First-principles data

Experiment gives LaO(OH) (monoclinic, P21/m) a density of 5360 kg/m³. According to r2SCAN+rVV10, LaO(OH) in P6₃mc has a ρ of 5.80 g/cm3, an E_hull (compound itself excluded from the hull) of 122 meV per atom and a cohesive energy Ec of 5.76 eV atom⁻¹.